With r²SCAN+rVV10, we obtain for a surface Ni atom (bonded to 6 Si, and to Si of the adsorbate; 1.3 Å below the adsorbate-free surface's top heavy atom) beside reacted SiH2 (split into SiH (on Ni and Si) and H (on Ni)) on NiSi(010) (clean surface, Pnma indexing, b = shortest axis) (coverage 0.89 per nm²) (remark: the thin slab distorts; the surface is metastable, as it has a lower form; other products may be lower) a minimum bond distance r_min(Ni–Si) of 2.35 angstrom, a longest Ni–Si bond length of 2.56 angstrom and a substrate–adsorbate bond distance d(Ni–Si) of 2.41 angstrom.